First-principles data

* In16BiAs15 (I-43m): r2SCAN+rVV10 fully quasi-harmonic mean linear thermal expansivity at T = 300 K computed with r2SCAN 5.2 ppm/°C, fraction of the positive contribution to thermal expansion canceled by modes with negative Grüneisen parameters at 300 K (r2SCAN) 28 %
* ZrMnGe (P-62m): r²SCAN fully quasi-harmonic mean linear thermal expansivity at T = 300 K computed with r2SCAN 9.5 ppm/°C, fraction of the positive contribution to thermal expansion canceled by modes with negative Grüneisen parameters at 300 K (r2SCAN) 0.00 %
* ScV6Ge6 (P6/mmm): r²SCAN fully quasi-harmonic mean linear thermal expansivity at T = 300 K computed with r2SCAN 12.7 ppm/°C, fraction of the positive contribution to thermal expansion canceled by modes with negative Grüneisen parameters at 300 K (r2SCAN) 0.00 %